Sn<sub>2</sub>Ge<sub>2</sub>SSe<sub>3</sub> (space group R3m, No. 160) was studied in MACE-MPA-0 (machine-learned potential), where its compression modulus equals 20 GPa. Lu2SbTe (space group P4/mmm) was studied in DFT (r2SCAN), where its compression modulus equals 69 GPa. Ag2SnSeTe2 (space group Cmc21) was studied in DFT-PBEsol, where its compression modulus equals 47 GPa. Within DFT-PBEsol, Rb<sub>2</sub>Ag<sub>2</sub>HfS<sub>4</sub> (space group C222, No. 21) is found to have a compression modulus of 27 GPa.